First-principles data

We ran r²SCAN on the (100) surface plane of CsAuGe2Cl6 (Pa-3, no. 205) and found that its E_surf is 0.1 J/m2.